{"formula": "amorphous 5:1:6 indium-gallium-zinc oxide", "case": "H atom (neighbours Zn at 1.62 Å (which has 3 O), Zn at 1.81 Å (4 O), Zn at 1.90 Å (4 O); nearest O at 2.30 and 2.56 Å) at an O vacancy with one H 4.0 Å away (charge 0; as H on metal; the missing O was bonded to 4 Zn; the metals nearest to the vacant site are Zn at 1.7 Å, Zn at 1.9 Å, Zn at 2.0 Å, In at 2.5 Å and Zn at 3.2 Å)", "xc": "LAK on r²SCAN geometries", "remark": "not checked against measurements; a learned potential made the glass; it may ionize in a larger cell; this form is never the stable one in HSE06", "isotropic ¹H hyperfine coupling [MHz]": 21.1, "principal ¹H hyperfine value (smallest in size) [MHz]": 20.0, "principal ¹H hyperfine value (middle in size) [MHz]": 20.8, "principal ¹H hyperfine value (largest in size) [MHz]": 22.6}
{"formula": "bare C54-TiSi2(001)", "case": "Cl atom (in Cl4W; bonded to W, and to Ti of the surface; one of 4 alike) of reacted WCl5 (split into Cl4W (on Si and Ti) and Cl (on Ti)), coverage 0.64 per nm²", "xc": "r²SCAN+rVV10", "remark": "the thin slab distorts; the surface is metastable, as it has a lower form; other products may be lower", "bond length Cl-W [Å]": 2.50, "bond length Cl-Ti (to the surface) [Å]": 2.87, "height above the adsorbate-free surface's top heavy atom [Å]": 2.4}
{"formula": "reaction Ru(C6H6)(chd)(g) + 31/3 O3(g) → Ru(s) + 12 CO2(g) + 7 H2O(g)", "case": "chd: 1,3-cyclohexadiene", "xc": "optB88-vdW//rev-vdW-DF2", "remark": "this method missed its lab check, putting depositions too far uphill", "electronic reaction energy [eV]": -79.30, "reaction free energy with each gas at 1 bar (200 °C) [eV]": -84.01, "reaction free energy with each gas at 1 bar (300 °C) [eV]": -85.10, "reaction free energy with each gas at 1 bar (400 °C) [eV]": -86.16}
{"formula": "gaseous Ru(allyl)I", "case": "name: (allyl)iodoruthenium", "xc": "binary-encounter-Bethe (BEB) theory on G0W0 levels//ωB97X-D3(BJ)", "remark": "not checked against measurements", "total electron-impact ionization cross section at 70 eV [Å²]": 20.2, "total electron-impact ionization cross section at 100 eV [Å²]": 19.1, "total electron-impact ionization cross section at 200 eV [Å²]": 14.8, "total electron-impact ionization cross section at 500 eV [Å²]": 8.52, "total electron-impact ionization cross section at 1000 eV [Å²]": 5.13}
{"formula": "CH3CH(CH2)CH3 loss from adsorbed Al(CH3CH(CH2)CH3)(Cp) to give Al(Cp)* + CH3CH(CH2)CH3* on Al-terminated NiAl(100)", "xc": "harmonic transition-state theory on RPBE//rev-vdW-DF2", "remark": "an adsorbate's ring lies on the surface, and has nearly left its metal", "log10 of the forward rate constant in s⁻¹ (200 °C)": 3.4, "log10 of the forward rate constant in s⁻¹ (300 °C)": 5.0, "log10 of the forward rate constant in s⁻¹ (400 °C)": 6.1, "log10 of the backward rate constant in s⁻¹ (300 °C, per site at unit coverages)": 3.4}
{"formula": "substitutional tantalum on the tungsten sublattice of an unsupported 2H-WS2 monolayer at 4% tensile biaxial strain", "xc": "DFT-HSE06", "most stable charge with Fermi level in mid gap [e]": -1, "highest stable charge [e]": 0.00, "lowest stable charge [e]": -1}
{"formula": "N on Si's site with added H near the SiO2/Si(001) interface, model 2", "case": "8.3 Å into the Si from interface 1", "xc": "DFT-HSE06", "remark": "one site in one model; shallow levels aren't counted; the passivant doesn't stay bonded at the defect", "stable charge across the gap of Si [e]": 0.00}
{"formula": "the product complex of the gas-phase ligand exchange Rh(CH2CHCH2)3 + TiCl4 → Rh(CH2CHCH2)2Cl + Ti(CH2CHCH2)Cl3", "case": "singlet", "xc": "PW6B95-D3(BJ)//ωB97X-D3(BJ)", "remark": "not checked against measurements", "enthalpy at 298 K relative to the separated reactants [kJ/mol]": -37.3}
{"formula": "W substituting for Ru at the coincidence interface of RuAl(110) with O-terminated α-quartz SiO2(0001)", "case": "one solute atom per 1.26 nm², matched at 10:6 surface cells, rotated by 0°, SiO2 strained by 1.1% and -1%", "xc": "RPBE", "remark": "not checked against measurements; an idealized interface, with no sites tried inside the SiO2; the partner has distorted; the host has moments that may be an artifact; the interface was relaxed in a higher electronic state", "segregation energy from a substitutional site in bulk RuAl (negative if bound) (most stable site) [eV]": -2.35}
{"formula": "rutile titanium dioxide", "sg": "P42/mnm, No. 136", "case": "Co dopant on a Ti site (CoTi), charge 0, spin 1/2, about C1 symmetry, nucleus: O with 1 Co at 1.91 Å and 2 Ti at 1.93 to 2.00 Å, 1.91 Å from the atom with the most spin", "xc": "DD-PBE0 on HSE06 geometries", "remark": "a lower, rearranged state exists", "isotropic ¹⁷O hyperfine coupling a [MHz]": 0.11, "axial ¹⁷O hyperfine coupling b (A∥ = a + 2b) [MHz]": -8.39, "quadrupole coupling eQVzz/h of ¹⁷O [MHz]": -5.05, "net spin on the atom (in its Voronoi cell) [electrons]": 0.026}
{"formula": "wurtzite aluminum nitride", "sg": "P63mc, No. 186", "case": "Y-N pair (Y_Al–N_i), charge +2, spin 1/2, about C1 symmetry, nucleus: N with 4 Al at 1.82 to 1.91 Å, 3.33 Å from the atom with the most spin", "xc": "r²SCAN on HSE06 geometries", "remark": "in a test radical the isotropic part was over 25% off the all-electron value", "isotropic ¹⁴N hyperfine coupling a [MHz]": 6.21, "axial ¹⁴N hyperfine coupling b (A∥ = a + 2b) [MHz]": 1.75}
{"formula": "monoclinic ZrO2", "sg": "P21/c", "case": "N on O's site next to Sr on Zr's site, charge +2, spin 1/2, on the O site with 3 Zr at a mean 2.09 Å, about C1 symmetry", "xc": "r²SCAN on HSE06 geometries", "net spin on all the N atoms [electrons]": 0.63, "net spin on all the O atoms [electrons]": 0.36, "net spin on all the Sr atoms [electrons]": 0.00, "net spin on all the Zr atoms [electrons]": 0.02}
{"formula": "antipolar orthorhombic (Pbca) ZrO2 doped with 6.25 cat.% In, charge-compensated by oxygen vacancies on 1.56% of the O sites", "case": "clamped to the polar phase's (111) plane at 0% biaxial strain, in its own lowest orientation, one quasi-random Zr30In2O63 cell", "xc": "HSE06 on r²SCAN+rVV10 geometries", "remark": "not checked against measurements", "energy relative to the polar Pca21 film [meV per formula unit]": -4.3}
{"formula": "amorphous InGaZnO4 with a surface OH density of 6.9 nm⁻²", "case": "band of the O-H stretch of hydrogen-bonded OH bonded to Ga and In (the lower in wavenumber of 2 such; one mode per cell) at the reacting site before the step O-H* + O-SiH2(NEt2)* → (O)2SiH2* + HNEt2 (earlier: SiH2(NEt2)2 binds at O-H and loses NEt2 as HNEt2), 1.2 nm² cell", "xc": "rev-vdW-DF2", "remark": "not checked against measurements; one small patch, and a learned potential made the glass", "infrared intensity (per cell, field normal to the surface) [km/mol]": 240}
{"formula": "initially bare Al(100), then modified (added O: 0.8 per nm²)", "case": "recoil ejection of O from the surface, kick along the outward normal to the O atom, which has 3 O-Al bonds to the surface and is outermost, 1.27 nm² cell at 0 K", "xc": "r²SCAN molecular dynamics", "remark": "this method missed its lab check on differences between elements' cohesive energies", "threshold recoil energy [eV]": 8.80, "ratio of the threshold recoil energy to the frozen-atom removal energy": 1.18}
{"formula": "Mg atom inserted into amorphous SiOCN containing 11% H", "case": "charge +2, Fermi level at mid-gap, mean over cells' lowest sites", "xc": "HSE06 on r²SCAN geometries", "remark": "not checked against measurements; the glass is a bond-switching model", "solution energy (against a free Mg atom) [eV]": -1.17}
{"formula": "F-terminated Si(100)-(2×1) (one F per dimer atom)", "case": "Al atom (bonded to 3 Cl, and to F of the surface) of intact adsorbed AlCl3, coverage 0.85 per nm²", "xc": "r²SCAN+rVV10", "remark": "at best metastable, as a reacted form is lower", "shortest bond length Al-Cl [Å]": 2.07, "longest bond length Al-Cl [Å]": 2.12, "bond length Al-F (to the surface) [Å]": 1.87, "height above the adsorbate-free surface's top heavy atom [Å]": 1.0}
{"formula": "rock-salt magnesium oxide", "case": "Li dopant on a Mg site (LiMg), charge -1, atom: Mg with 6 O at 2.04 to 2.11 Å, 4.2 Å from the defect", "xc": "HSE06 ΔSCF on r²SCAN geometries", "remark": "such values missed their lab check, which had only other elements; the frozen core may make Mg's shifts 10 to 20% too large", "core-level Mg 2p binding-energy shift (relative to the perfect crystal) [eV]": -0.46}
{"formula": "amorphous 1:2:1 indium-gallium-zinc oxide", "case": "O atom (of a hydroxyl; neighbours Ga at 1.99 Å (which has 5 O), Zn at 2.25 Å (4 O), In at 2.28 Å (6 O); H at 1.003 Å; 1.0 Å from the defect) at interstitial H (charge +1; as a hydroxyl; nearest metals Zn at 2.3 Å, In at 2.4 Å, Ga at 2.6 Å, In at 2.6 Å and Ga at 2.8 Å)", "xc": "LAK with a full core hole on r²SCAN geometries", "remark": "such values missed their lab check; a learned potential made the glass", "shift of the onset of the O K-edge absorption (relative to the same atom without the defect) [eV]": 1.62, "shift of the centroid of the O K-edge absorption (relative to the same atom without the defect) [eV]": 0.90}
{"formula": "fully OH-capped 4H-SiC(0001) surface, one OH per topmost Si", "case": "ordered monolayer of the aminosilane C11H19NSi (O-H* + R-SiMe2(NMe2) → O-SiMe2R* + HNMe2, R = benzyl), 2.04 molecules per nm², 1 per cell", "xc": "r²SCAN+rVV10 on rev-vdW-DF2 geometries", "remark": "not checked against measurements; on the hexagonally stacked one of this polytype's two terraces", "reaction energy per molecule (from the uncoated surface and the gas, negative if favourable) [eV]": -0.66}
{"formula": "substrate-free ZrO2 film 6 cation layers thick, cut parallel to the (101) plane of the tetragonal P42/nmc crystal", "case": "indexed on a 3.6 × 3.6 × 5.2 Å cell, 1×2 cell, bare, doped with 1 Si for Zr per 91 Å² cell, dopants in the middle layers", "xc": "one-shot HSE06 on r²SCAN+rVV10 orbitals and geometries", "remark": "not checked against measurements", "solution energy (taking up α-cristobalite and giving off monoclinic ZrO2) [eV per Si]": 1.053}
{"formula": "Al4Sb3As", "sg": "P-43m", "case": "Pt on Al's site, an ordered alloy", "xc": "DFT-HSE06", "highest stable charge [e]": 1}
{"formula": "ZnO in the P63mc structure containing 5.9×10²⁰ molybdenum impurities per cubic centimeter on 1.39% of the zinc lattice positions", "case": "periodic array of neutral dopants, at the undoped r2SCAN lattice, site symmetry 3m, no spin-orbit coupling", "xc": "LAK on r²SCAN geometries", "remark": "not checked against measurements", "Fermi level above the conduction band edge (undoped host with as many electrons in rigid bands) [eV]": 1.181, "density of states at the Fermi level (undoped host with as many electrons in rigid bands) [per eV per cm³]": 2e+21}
{"formula": "bulk diffusion of Pb in fcc Rh", "xc": "DFT-r2SCAN", "remark": "this method missed its lab check", "activation energy including any defect formation [eV]": 3.24}
{"formula": "dissociation of adsorbed Al(CH3)2Cl into adsorbed Al(CH3)Cl and CH3 on the Al/Ir-terminated IrAl(110) surface bearing 2.9 PF3 per nm²", "case": "1.02 nm² cell", "xc": "rev-vdW-DF2", "remark": "this method missed its lab check on clean surfaces' barriers; the saddle has no imaginary mode on a rigid slab; the clean surface's value is doubtful", "energy of the transition state less that on the clean surface, both relative to the gas [eV]": 0.32}
{"formula": "H out-diffusion at the (0001) face of ferromagnetic cobalt", "case": "the most weakly bound atom of an adsorbed layer of 10.5 H atoms/nm² (5 per cell), with the others left on the surface, from its most stable site 2.15 to 4.3 Å deep to that up to 2.15 Å deep, no tunneling", "xc": "rev-vdW-DF2 + harmonic transition-state theory", "remark": "not checked against measurements", "log10 of the rate constant in s⁻¹ (200 °C)": 6.1, "log10 of the rate constant in s⁻¹ (300 °C)": 7.3, "log10 of the rate constant in s⁻¹ (400 °C)": 8.2}
{"formula": "alpha-aluminum oxide", "case": "Ca-Ge pair (CaAl–GeAl), charge -1, spin 1/2, about C3 symmetry, nucleus: Al with 6 O at 1.84 to 1.99 Å, 3.51 Å from the atom with the most spin, mean of 3 alike", "xc": "PBEsol on HSE06 geometries", "remark": "this charge is never the stable one; the isotropic part lacks core polarization", "isotropic ²⁷Al hyperfine coupling a [MHz]": 10.4, "axial ²⁷Al hyperfine coupling b (A∥ = a + 2b) [MHz]": 0.70}
{"formula": "Hf0.5Zr0.5O2 in space group Pca2₁ (No. 29)", "case": "(011) film at +1% biaxial strain, one quasi-random Hf16Zr16O64 cell, uniform polarization reversal through the tetragonal structure", "xc": "DFT-r2SCAN", "remark": "the same calculation in r2SCAN+rVV10 missed its lab check; real films switch at far lower fields", "intrinsic coercive field from the path's steepest slope (forward) [MV/cm]": 13.8, "intrinsic coercive field from the path's steepest slope (backward) [MV/cm]": 13.4}
{"formula": "clean W(110)", "case": "band of the bend of CH bonded to two C and W (the lower in wavenumber of 2 such; 2 modes per cell) at the reacting site after the step RuCp2 → Ru(C5H5)* + C5H5*, 1.1 nm² cell", "xc": "rev-vdW-DF2", "remark": "not checked against measurements; the product may have lower forms", "infrared intensity (per cell, field normal to the surface) [km/mol]": 0.1}
{"formula": "gaseous PtCpMe3", "case": "name: (cyclopentadienyl)trimethylplatinum", "xc": "binary-encounter-Bethe (BEB) theory on Hartree-Fock orbitals with an ωB97M-V threshold", "remark": "not checked against measurements", "total electron-impact ionization cross section at 70 eV [Å²]": 25.8, "total electron-impact ionization cross section at 100 eV [Å²]": 25.1, "total electron-impact ionization cross section at 200 eV [Å²]": 20.0, "total electron-impact ionization cross section at 500 eV [Å²]": 11.8, "total electron-impact ionization cross section at 1000 eV [Å²]": 7.14}
{"formula": "C_Si + F near the 4H-SiC/SiO2 interface (polar faces)", "case": "0.8 Å into the 4H-SiC from interface 1, the Si face, (0001), of 4H-SiC against SiO2", "xc": "HISS", "remark": "one site in one model; includes a wider rearrangement of the stack; its depth differs with its charge; not checked against measurements", "binding energy (positive if bound) relative to a free F atom (charge +1 before and after) [eV]": 6.35}
{"formula": "H interstitial in amorphous In-Ga-Mg-O (In:Ga:Mg = 1:1:1)", "case": "charge +1, as a hydroxyl whose O is bonded to Mg at 2.04 Å, Mg at 2.12 Å, In at 2.25 Å, with the next O 1.6 Å from H", "xc": "DFT-r2SCAN", "remark": "a learned potential made the glass; this method's wavenumbers just missed their lab check", "harmonic O-H stretch wavenumber [cm-1]": 3133, "O-H bond length [Å]": 0.992, "Bader charge of H [e]": 0.61}